DFT results

Crystal; Space group; Case; Theory; Remark; Highest optical phonon frequency at Γ [cm-1]
TiTa2Si2C5; P3m1; -; GGA-PBEsol; without LO-TO splitting; 780
In5AlN6; P3m1; -; GGA-PBEsol; without LO-TO splitting; 730
SnSi4C5; I-4m2; -; r²SCAN; without LO-TO splitting; 894
Ba2PbS3; P-3m1; -; PET-OMat-S (machine-learned potential); without LO-TO splitting; 226
LaRh2Si2N; I4/mmm; +1.5% biaxial strain in the (100) plane; HISS; without LO-TO splitting; 949
ordered Si0.5Sn0.25Ge0.25; Cc; +2% uniaxial strain along [001], other dimensions held; r²SCAN; without LO-TO splitting; 464
ZrPtS3Te; P3m1; +0.5% biaxial strain in the (0001) plane; r2SCAN+D3(BJ); without LO-TO splitting; 325
WTaC2; Pmm2; -; MACE-MPA-0 (machine-learned potential); without LO-TO splitting; 595
FrBe2BO3F2; R32; +1% biaxial strain in the (0001) plane; r²SCAN; without LO-TO splitting; 1270
CaZn2WAs4; I-42m; -; MACE-MPA-0 (machine-learned potential); without LO-TO splitting; 245
Al3B3As4Sb2; P3m1; -1.5% biaxial strain in the (0001) plane; GGA-PBEsol; without LO-TO splitting; 615
KHfO3; C2/m; -; GGA-PBEsol; without LO-TO splitting; 953
ordered Ti0.5Zr0.5GeAs; P4mm; -; HSE; without LO-TO splitting; 266
VTiCN; R-3m; -; SevenNet-l3i5 (machine-learned potential); without LO-TO splitting; 673
WCo; Pmma; +1.5% biaxial strain in the (001) plane, other dimensions held; PET-MAD-S 1.6 (machine-learned potential); without LO-TO splitting; 263
Li2GaBS4; I-4; -; r²SCAN; without LO-TO splitting; 625
ordered Cd0.5Zn0.5In2O4; F-43m; -; r²SCAN; without LO-TO splitting; 632
Ba2CoGa; R3m; on the lattice of Ba2PtGa; HSE; without LO-TO splitting; 165
Ga2AsPSe6Te2; P1; -; GGA-PBEsol; without LO-TO splitting; 394
Sr3BSbO3; P63/mmc; -; PET-OMat-S (machine-learned potential); without LO-TO splitting; 1185
Ta7Mo; Cmmm; -; HSE; without LO-TO splitting; 201
TlAu2Sb; Pm; -; GGA-PBEsol; without LO-TO splitting; 129
Mg3ZnO4; Pm; -; r2SCAN+D3(BJ)-ATM; without LO-TO splitting; 572
pyrochlore Lu2Ti2O7; -; at 3 GPa; r²SCAN; without LO-TO splitting; 816